With HSE06 ΔSCF on r²SCAN geometries, we obtain for an O atom (neighbours Ga at 1.80 Å (which has 4 O), Zn at 1.95 Å (4 O), Zn at 1.98 Å (4 O); 3.4 Å from the defect) at an O vacancy (charge 0; the missing O was bonded to 2 Ga and 1 Zn; nearest metals Ga at 1.5 Å, Ga at 1.7 Å, Zn at 2.5 Å, Ga at 3.5 Å and Ga at 3.8 Å) in amorphous Ga-Zn oxide (Ga:Zn = 1:1) (remark: not checked against measurements; a learned potential made the glass) an O 1s BE shift vs. mean O BE of the defect-free film of -0.04 eV.

Calculations on an O atom (bonded to 3 Pd of the surface) of adsorbed atomic O on bare Pd(111) (coverage 0.95 per nm²) with r²SCAN ΔSCF on r²SCAN+rVV10 geometries (remark: not checked against measurements) yield a XPS chemical shift of O 1s vs. O bonded to 2 H in H₂O(g) (adsorbate-free surface work function added) of -5.18 eV, an oxygen 1s chemical shift (initial-state part, relative to oxygen bonded to 2 H in H₂O vapour, after adding the work function of the surface without adsorbates) of 1.84 eV and a final-state (FS) term of the O 1s CLS (ref. O bound to 2 H in H₂O gas, adsorbate-free surface WF added) of -7.02 eV.

Calculations on an O atom (neighbours Ga at 1.77 Å (which has 4 O), Zn at 1.89 Å (3 O), Zn at 1.97 Å (4 O); 2.94 Å from the defect) at an O vacancy (charge +2; the missing O was bonded to 3 Ga; nearest metals Ga at 2.3 Å, Ga at 2.3 Å, Ga at 2.9 Å, Zn at 3.0 Å and Ga at 3.0 Å) in non-crystalline In–Ga–Zn oxide with [In]:[Ga]:[Zn] = 1:4:1 with HSE06 ΔSCF on r²SCAN geometries (remark: not checked against measurements; a learned potential made the glass; includes a lasting rearrangement of the glass; without the cell's charged background, about 0.2 eV higher per unit of positive charge) yield an O 1s BE shift vs. mean O BE of the defect-free film of 0.23 eV.

Calculations on an O atom (bonded to Mo; accepting an H bond from O) of intact adsorbed MoOCl4 on hydroxylated monoclinic ZrO2(-111), with 4.5 bridging OH per nm² (coverage 0.75 per nm²) with r²SCAN ΔSCF on r²SCAN+rVV10 geometries (remark: not checked against measurements; a bond of the surface opens) yield an O 1s XPS chemical shift referenced to the O atom bonded to Mo in the free MoOCl₄ molecule of -2.88 eV, an initial-state contribution to the O 1s core-level shift relative to O bonded to Mo in gas-phase MoOCl₄ of -1.40 eV and an electronic relaxation part of the oxygen 1s XPS shift, referenced to O attached to Mo in MoOCl₄ vapour of -1.48 eV.

Calculations on an O atom (of a hydroxyl; neighbours Zn at 1.97 Å (which has 4 O), Zn at 1.98 Å (4 O), Zn at 2.46 Å (5 O); H at 0.971 Å; 0.97 Å from the defect) at interstitial H (charge +1; as a hydroxyl; nearest metals Zn at 2.3 Å, Zn at 2.3 Å, Zn at 2.5 Å, Zn at 2.6 Å and Zn at 2.6 Å) in amorphous Ga-Zn-O with Ga:Zn = 1:5 with r²SCAN ΔSCF (remark: a learned potential made the glass; without the cell's charged background, about 0.2 eV higher per unit of positive charge) yield an O 1s BE shift vs. mean O BE of the defect-free film of 1.13 eV.

Calculations on an O atom (neighbours Ga at 1.81 Å (which has 4 O), Ga at 1.93 Å (5 O), Zn at 1.97 Å (4 O); 2.85 Å from the defect) at an O vacancy (charge +2; the missing O was bonded to 2 Ga and 1 Zn; nearest metals Ga at 1.6 Å, Ga at 2.4 Å, Zn at 2.8 Å, Ga at 3.4 Å and Ga at 3.6 Å) in amorphous Ga-Zn-O with Ga:Zn = 5:1 with r²SCAN ΔSCF (remark: not checked against measurements; a learned potential made the glass; without the cell's charged background, about 0.2 eV higher per unit of positive charge) yield an O 1s BE shift vs. mean O BE of the defect-free film of -0.04 eV.

Calculations on an O atom (bonded to 3 Hf at 2.02 to 2.12 Å; 2.2 Å from the defect's centre; 3.8 Å into the monoclinic HfO2(010) from the electrode's outer plane) at an O vacancy (1.9 Å into the monoclinic HfO2(010) from the electrode's outer plane) in a stack of monoclinic HfO₂(010) sandwiched between W(110) electrodes with 5.6 additional O atoms/nm² with PBEsol ΔSCF on r²SCAN geometries (remark: atoms' shifts narrowly missed their lab check; one small model of the interface; the shift's zero is unsure by a few tenths of an eV) yield a binding-energy shift of the O 1s photoelectron line from its mean position in defect-free m-HfO₂(010) at 3–5.5 Å from the metal of -0.32 eV, a frozen-orbital (initial-state) contribution to the O 1s BE shift relative to the mean line of defect-free monoclinic HfO₂(010) at 3–5.5 Å from the metal of -0.13 eV and a total minus initial-state O 1s binding-energy shift, both referenced to the average 3–5.5 Å from the metal in monoclinic HfO₂(010) without the defect of -0.19 eV.

With PBEsol ΔSCF on HSE06 geometries, we obtain for an O atom (bonded to 2 Hf at 1.90 to 1.92 Å with an angle of 141°; 2.7 Å from the defect's centre; 0.7 Å into the monoclinic HfO2 from the interface) at an O vacancy (charge 0; 3.4 Å into the monoclinic HfO2 from the interface) in a stack of amorphous SiO₂ with a monoclinic HfO₂(001) overlayer (remark: atoms' shifts narrowly missed their lab check; one small model of the interface) an O 1s CLS vs. the average BE in the defect-free m-HfO₂ interior of -0.71 eV, an initial-state component of the O 1s CLS vs. the mean line in the interior of pristine m-HfO₂ of -0.72 eV and a final-state binding-energy shift ΔE_final of O 1s w.r.t. the interior average of pristine monoclinic-phase HfO₂ of 0.01 eV.

With PBEsol ΔSCF on r²SCAN+rVV10 geometries, we obtain for an O atom (bonded to N, and to Ga of the surface) of intact adsorbed N2O on bare GaN(10-10) (coverage 1.01 per nm²) (remark: not checked against measurements) an O 1s XPS chemical shift referenced to the O atom bonded to N in the free N₂O molecule of -5.25 eV.

With HSE06 ΔSCF on r²SCAN geometries, we obtain for the O atom (of those within 4 Å) whose 1s level changes most at an O vacancy (charge +2) in non-crystalline In–Ga–Zn oxide with [In]:[Ga]:[Zn] = 2:1:3 (remark: not checked against measurements; a learned potential made the glass; without the cell's charged background, about 0.2 eV higher per unit of positive charge; some sites include a lasting rearrangement of the glass) a mean O 1s core-level binding-energy shift over 30 sites (relative to the O mean in the defect-free film) of 0.36 eV, an O 1s chemical shift with respect to the average O 1s binding energy in the defect-free film, lowest of 30 sites of -0.62 eV, an O 1s chemical shift with respect to the average O 1s binding energy in the defect-free film, highest of 30 sites of 1.26 eV, an average O 1s BE shift for the 3 sites with 3 In and 1 Zn nearest neighbors (vs. the O mean in the defect-free film) of 0.28 eV, a mean O 1s binding energy of the 5 sites bound to 1 In, 1 Ga and 2 Zn minus that of all O atoms in the defect-free film of 0.61 eV and an average O 1s BE shift for the 7 sites with 1 In and 3 Zn nearest neighbors (vs. the O mean in the defect-free film) of 0.17 eV.

Calculations on an O atom (neighbours In at 2.10 Å (which has 5 O), In at 2.16 Å (5 O), In at 2.20 Å (5 O), In at 2.62 Å (6 O); 2.66 Å from the defect) at an O vacancy holding one H (charge +1; as H on metal; the missing O was bonded to 2 In and 2 Zn; nearest metals Zn at 2.0 Å, In at 2.1 Å, Zn at 2.1 Å, In at 2.5 Å and Zn at 2.9 Å) in amorphous In-Zn-O with In:Zn = 1:2 with HSE06 ΔSCF on r²SCAN geometries (remark: not checked against measurements; a learned potential made the glass; without the cell's charged background, about 0.2 eV higher per unit of positive charge) yield an O 1s BE shift vs. mean O BE of the defect-free film of -0.03 eV.

With LAK ΔSCF on r²SCAN geometries, we obtain for an O atom (neighbours Ga at 1.86 Å (which has 4 O), Zn at 2.00 Å (4 O), In at 2.19 Å (5 O), In at 2.57 Å (4 O); 2.23 Å from the defect) at an O vacancy (charge 0; the missing O was bonded to 2 In and 1 Ga; nearest metals In at 1.5 Å, In at 2.0 Å, Ga at 2.1 Å, Ga at 3.2 Å and Zn at 3.4 Å) in non-crystalline In–Ga–Zn oxide with [In]:[Ga]:[Zn] = 2:1:2 (remark: not checked against measurements; a learned potential made the glass) an O 1s BE shift vs. mean O BE of the defect-free film of -0.04 eV.